* a-In-Ga-O (cation ratio In:Ga = 1:2), O atom (bonded to 1 In and 3 Ga at 1.88 to 2.39 Å), defect-free, melt-quenched sample 3: r2SCAN meta-GGA (remark: such values missed their lab check; a learned potential made the glass) ¹⁷O quadrupole coupling constant (C_Q) 2.62 MHz, EFG asymmetry parameter η 0.52
* Sr interstitial in hydrogenated amorphous silicon (a-Si:H, 10 at.% H), EF halfway between the valence and conduction band edges: PBEsol on r2SCAN geometries (remark: not checked against measurements; a learned potential made the glass; no lower charge was tried; this method may prefer other sites) ground-state charge state 0.00 e
* Al4Sb3As in P-43m, Gd on Al's site, an ordered alloy: r2SCAN+rVV10 with HSE06 band edges single stable charge state of the dopant 0.00 e
* pristine tungsten (110) surface, one impact of a neutral 5 eV Cl atom, normal incidence, impact parameters 0.87 Å to top-layer W and 0.84 Å to W at depth 2.1 Å, slab at 0 K, depth measured from the topmost host atom, positive inward: r2SCAN molecular dynamics (remark: the total energy wasn't well conserved; one trajectory, not a mean) kinetic energy of the projectile at t = 57.5 fs 6.04 eV, kinetic energy of the projectile at t = 68.4 fs 6.12 eV, kinetic energy of the projectile at t = 193.3 fs 4.94 eV, kinetic energy of the projectile at t = 318.4 fs 3.16 eV, kinetic energy of the projectile at t = 466.5 fs 1.51 eV, kinetic energy of the projectile at t = 699.8 fs 0.27 eV
* Si nitride Si-N bond cleavage by HF2⁻ (Si(OH)3-NHSiH3 cluster, aqueous phase), 4 additional explicit water molecules, 1 M etchant, associative mechanism: r2SCAN-D4/SMD//B3LYP-D4 (remark: this method missed its lab check) ΔG of the reactant complex vs. separated reactants (25 °C) 6.0 kJ mol⁻¹, ΔG‡(TS1) vs. separated reactants (Si–F formation + H transfer, 25 °C) 36.9 kJ mol⁻¹, relative free energy ΔG of the adduct IM1 at 25 °C (separated reactants taken as zero) 22.0 kJ mol⁻¹, Gibbs energy ΔG of transition state 2 (transfer of hydrogen) relative to the infinitely separated reactants at 25 °C 33.5 kJ mol⁻¹, free energy of intermediate 2 (an adduct) with respect to the isolated reactants at 25 °C -3.7 kJ mol⁻¹, Gibbs free energy change from the isolated reactants to transition state 3 (silicon–nitrogen bond scission) at 25 °C -3.4 kJ mol⁻¹
* AlN(10-10), with one F on each top Al and one H on each top N, Si atom (in ClH2Si; bonded to 2 H and Cl, and to F of the surface) of reacted SiH2Cl2 (split into ClFH2Si (with F from the slab, with no bond to the surface) and Cl (on Al)), 1.08 nm⁻² coverage: PBEsol ΔSCF on r2SCAN+rVV10 geometries (remark: not checked against measurements; other products may be lower) Si 2p3/2 core-level shift (CLS) referenced to Si with 2 H and 2 Cl neighbors in the free SiH2Cl2 molecule 0.09 eV
* one Ta atom on free-standing monolayer 1H-MoSe2 with a vacancy of one Mo and three of its Se neighbours (cut from the upper face), where it lands from below: r2SCAN+rVV10 (remark: this method missed its lab check) height relative to the layer mid-plane (negative below) -0.03 Å
* monoclinic HfO2 in P21/c, Tc on Hf's site, charge +3: r2SCAN meta-GGA (remark: such values missed their lab check, which had only other elements; the frozen core may make Hf's shifts 10 to 20% too large) initial-state chemical shift of the hafnium 4f binding energy for one atom 4.0 Å from the centre of the defect, referenced to the perfect lattice 0.79 eV
* cubic diamond (C), Be–vacancy pair (BeC–VC), Q = -1, S = 1/2, point group ~Cs: DD-PBE0 on HSE06 geometries net spin magnetization summed over all Be sites -0.01 electrons, net spin magnetization summed over all C sites 1.01 electrons
* Cu in Fm-3m, no. 225, periodically ordered alloy containing 1 Mo_Cu per 16 Cu lattice sites, neutral Cu15Mo cell of space group Im-3m, uniaxial tension along [110], other stress components relaxed: r2SCAN meta-GGA (remark: run without spin, though a magnetic state lies lower at the highest stress) true stress σ at a tensile strain of 1% 1.30 GPa, true stress σ at a tensile strain of 2.5% 2.89 GPa, true stress σ at a tensile strain of 5% 4.38 GPa, true stress σ at a tensile strain of 6.2% 4.66 GPa, true stress σ at a tensile strain of 6.9% 4.70 GPa, true stress σ at a tensile strain of 7.5% 4.67 GPa
* β-Si3N4(0001) with 6.0 NH2 and 6.0 NH per nm², reaction N-H* + Si(NCO)4 → N-Si(NCO)3* + HNCO (first ligand exchange), 1.50 nm² cell: transition-state theory on RPBE//r2SCAN+rVV10 (remark: r2SCAN+rVV10 missed its lab check on barriers) common logarithm of the reaction rate in s⁻¹ per open site under 1 Torr of reactant gas at 100 °C -22.7, common logarithm of the reaction rate in s⁻¹ per open site under 1 Torr of reactant gas at 200 °C -18.6, common logarithm of the reaction rate in s⁻¹ per open site under 1 Torr of reactant gas at 300 °C -15.9, common logarithm of the reaction rate in s⁻¹ per open site under 1 Torr of reactant gas at 400 °C -14.0
* decomposition of Si3H8* to SiH3SiH2* + SiH3* on t-WSi2(112) with Si termination and a precoverage of 14.5 F/nm², 1.24 nm² of surface per periodic cell: harmonic transition-state theory on optB88-vdW//rev-vdW-DF2 (remark: the same calculation in rev-vdW-DF2 missed its lab check on clean surfaces' barriers; the layer has a lower arrangement that the search missed; the surface itself rearranges; counts from the reactant's rearranged layer; may include a further rebuilding of the surface; a lower path may have been missed; only an estimate, as no saddle converged) log10 of the reactive uptake coefficient at 300 °C, excluding site blocking by the layer -24.4
* hydroxylated α-Al2O3(0001), with 15.3 bridging OH per nm², gain peak (mostly the antisymmetric C-H stretch of CH3 bonded to Al) in the infrared difference spectrum (after less before, reacting groups only, field normal to the surface, 20 cm-1 line width) of the step O-SiMe3* + AlMe3 → O-AlMe2* + SiMe4 (earlier: SiMe3(NMe2) binds at O-H and loses NMe2 as HNMe2), 1.4 nm² cell: r2SCAN+rVV10 (remark: such values missed their lab check in r2SCAN+rVV10; the product may have lower forms) harmonic wavenumber 3064 cm^-1
* polar orthorhombic (Pca21) HfO2 with Y on 6.25% of the cation sites and Mo on 3.12% of the cation sites, stress-free, one quasi-random Hf29Y2MoO64 cell, uniform polarization reversal with oxygen crossing the cation planes, through Pbcm: r2SCAN+rVV10 mean anion–cation relative displacement 0.695 Å, effective charge of an anion over its travel -2.04 e
* the reaction Ni(cyclo[CCHCHCHCH])(NO)* → Ni(NO)* + cyclo[CCHCHCHCH]* on Ni/Si-terminated NiSi(010) (axes b < a < c): harmonic transition-state theory on rev-vdW-DF2 (remark: this method missed its lab check on barriers; an adsorbate's ring lies on the surface, and has nearly left its metal) log10(kf/s⁻¹) at 200 °C 11.3, log10(kf/s⁻¹) at 300 °C 11.5, log10(kf/s⁻¹) at 400 °C 11.7
* In-Ga-Zn oxide (amorphous, 2:3:1 metal atomic ratio), In atom (bonded to 5 O at 2.02 to 2.51 Å), defect-free, melt-quenched sample 4: HSE06 on r2SCAN geometries (remark: such values missed their lab check, which had only other elements; a learned potential made the glass) C_Q (e²qQ/h) of ¹¹⁵In 134 MHz
* gas-phase ion-pair formation e⁻ + TiCp(NMe2) → Ti(NMe2)⁺ + Cp⁻ + e⁻: CCSD(T)//ωB97X-D3(BJ) (remark: not checked against measurements) thermochemical threshold at 0 K 8.72 eV
* GaN(0001) with three Cl for every four top Ga atoms, reaction Ga* + Cl* + CH3COOH(g) → Ga(CH3COO)* + HCl(g) at a top Ga atom (originally bonded to 3 N and 2 Cl), simulation cell with a 1.05 nm² cross-section parallel to the surface: HSE06-D3(BJ)//r2SCAN+rVV10 (remark: not checked against measurements; the polar slab has an unscreened field) reaction energy ΔE for taking up the ligand -0.73 eV
* interstitial Fe in organosilicate glass (SiCOH) with a CH3/Si ratio of 2/3, charge state -1, averaged over the lowest-energy site in each cell: r2SCAN meta-GGA (remark: the glass is a bond-switching model) q_Bader(Fe) 0.48 e, net spin moment 3 μ_B
* ZrSiO4 in I41/amd, F on O's site next to a vacancy of O, charge -2, spin 1/2, about Cs symmetry, nucleus: Zr with 6 O at 2.11 to 2.33 Å and 1 F at 2.26 Å, 3.38 Å from the atom with the most spin: DD-PBE0 on HSE06 geometries (remark: hardly checked against measurements for such a metal; the orbital term is left out, and may be large; the isotropic part lacks core polarization) axial hyperfine parameter b of ⁹¹Zr (defined by A∥ = a + 2b) 0.83 MHz
* non-crystalline HfO2 layer over a non-crystalline SiO2 underlayer, Si atom (bonded to 4 O at 1.60 to 1.64 Å; 7.4 Å from the defect's centre; 1.5 Å into the amorphous SiO2 from the other interface) at interstitial H (charge +1; 5.7 Å into the amorphous SiO2 from the interface) in a stack: PBEsol ΔSCF on HSE06 geometries (remark: atoms' shifts narrowly missed their lab check; one small model of the interface; the frozen core made Si's shifts 12% too large in test molecules) Si 2p BE shift vs. the same atom without the defect 0.25 eV, Si 2p ΔBE, initial-state part (with defect minus without, same atom) 0.24 eV, contribution of final-state screening to the silicon 2p XPS shift compared with the same atom without the defect 0.01 eV
* vapor-phase conversion of Hf(C2H5)F3 and Zn(C2H5)2 into Hf(C2H5)2F2 and Zn(C2H5)F by exchange of ligands: collision-limit rate theory on CCSD(T)//ωB97X-D3(BJ) (remark: not checked against measurements; no saddle was found, and the real rate may be far lower) common logarithm of an upper bound on the second-order rate coefficient in cm³ molecule⁻¹ s⁻¹ at 100 °C in the infinite-pressure limit -26.3, common logarithm of an upper bound on the second-order rate coefficient in cm³ molecule⁻¹ s⁻¹ at 200 °C in the infinite-pressure limit -22.8, common logarithm of an upper bound on the second-order rate coefficient in cm³ molecule⁻¹ s⁻¹ at 300 °C in the infinite-pressure limit -20.4, common logarithm of an upper bound on the second-order rate coefficient in cm³ molecule⁻¹ s⁻¹ at 400 °C in the infinite-pressure limit -18.8
* InP (space group F-43m) doped with 6.1×10²⁰ cm⁻³ Hf occupying 3.12% of the In sublattice, neutral dopants in a periodic supercell, lattice constants fixed at the undoped r2SCAN+rVV10 values, without SOC: TASK on r2SCAN geometries (remark: not checked against measurements) mean energy of the minority-spin Hf d level in the conduction band relative to the VBM 2.71 eV, bottom of the minority-spin Hf d level in the conduction band above the valence band edge 2.62 eV, minority-spin Hf d CB-resonance top, E − E_VBM 2.86 eV, filling fraction of the minority-spin Hf d level resonant with the conduction band 0.0 %, Hf weight of the minority-spin Hf d level in the CB 38 %
* surface reaction HCOOH* + F* ⟶ HCOO* + HF* on the Pt(111) slab: harmonic transition-state theory on optB88-vdW//rev-vdW-DF2 (remark: the same calculation in rev-vdW-DF2 missed its lab check on barriers) log10(k_rev/s⁻¹) at 300 °C, per site at unit coverages 6.5
* bare, distorted (100) surface of cubic TaN, C atom (in C2H6N; bonded to 3 H and N; one of 2 alike) of reacted Sn(NMe2)4 (split into C6H18N3Sn (on Ta) and C2H6N (on Ta)), 0.65 nm⁻² coverage: PBEsol ΔSCF on r2SCAN+rVV10 geometries (remark: its lab check passed, but had no case like this; the thin slab distorts; the surface is metastable, as it has a lower form; the slab is probably too thin, so it may be 0.4 eV off; other products may be lower) EB(C 1s) (EF = 0, calibrated to one experimental line) 285.83 eV
* quartz-type GeO2, F substituting for O next to F substituting for O (FO–FO), charge -1, spin 1/2, about C1 symmetry, nucleus: F with 1 Ge at 1.83 Å, part of the defect, 1.83 Å from the atom with the most spin: PBEsol on HSE06 geometries (remark: this charge is never the stable one; in a test radical the isotropic part was over 25% off the all-electron value) isotropic part of the fluorine-19 hyperfine coupling -24.8 MHz, anisotropic hf coupling A_aniso of ¹⁹F (A∥ = A_iso + 2A_aniso) 23.0 MHz
* aqueous OH⁻ attack on the Si-H bond of Si(SiH3)(OH)2-H, a cluster model of silicon, in the presence of N(CH3)4⁺, reactants plus 3 explicit H2O, preformed etchant complex conc. 1 M, associative mechanism: LC-ωPBE-D3(BJ)/SMD//B3LYP-D4 (remark: this method missed its lab check) Gibbs energy of activation at 25 °C taken as the largest increase from the reactants or any preceding minimum 45.1 kJ mol⁻¹, log10 of the Eyring rate constant per bond (s⁻¹) at 25 °C and 1 M preassociated etchant 4.9
* pristine rhodium (111) substrate, C atom (in C5H4; bonded to 2 C, and to 3 Rh of the surface) of the adsorbed product of the step C5H5* → C5H4* + H* (earlier: Cp is adsorbed alone), 1.01 nm⁻² coverage: r2SCAN ΔSCF on r2SCAN+rVV10 geometries (remark: its lab check passed, but had no case like this; the product may have lower forms) EB(C 1s) (EF = 0, calibrated to one experimental line) 283.78 eV
* 4H-SiC(000-1), with one H on each top C atom, etch step (*Si)CH3 + *Si-H → *Si-*Si + CH4(g) (CH4 leaving, with a neighbour's H; once the site has reacted with 2 H2), 0.98 nm² cell: r2SCAN+rVV10 (remark: this method missed its lab check on desorption; may include the relief of strain in an etched pit; on the hexagonally stacked one of this polytype's two terraces; other bonds change too) reaction energy to separated products -0.73 eV, desorption energy of the gas-phase product 0.16 eV
* 2H-WS2, Cl substituting for S (ClS), total magnetization (μB): 0 for q = +1, 1 for q = 0: DD-r2SCAN + one-dimensional multiphonon theory with HSE06 coupling (remark: such values missed their lab check badly, and real capture can be far faster) direct nonradiative multiphonon hole capture cross section at room temperature, initial charge state 0 4.6e-21 cm²
* amorphous Ga2O3, O atom (bonded to 3 Ga at 1.82 to 1.93 Å) (the higher in coupling of 2 such), defect-free, quenched sample 7: HSE06 on r2SCAN geometries (remark: such values missed their lab check; a learned potential made the glass) ¹⁷O quadrupole coupling constant (C_Q) 6.35 MHz
* cuprite Cu2O, interstitial S (S(i)) diffusion, path: the lowest for long-range travel, charge 0: DFT (PBEsol) (remark: a rival form or path lies close; the supercell may bias an open shell's anisotropy; an unconfirmed saddle; depends on the cell's size; not checked against measurements) dE_m/dε for in-plane biaxial strain, (001) plane (ε > 0 in tension, min. over orientations) -20 meV/%, rate of change of the diffusion barrier with equibiaxial tensile strain in the (001) plane, highest value over orientations 83 meV/%, smallest signed change in migration barrier per unit tensile strain over all orientations, uniaxial stress along [110] -38 meV/%, max. dE_m/dε over orientations (uniaxial stress ∥ [110], tensile ε > 0) 32 meV/%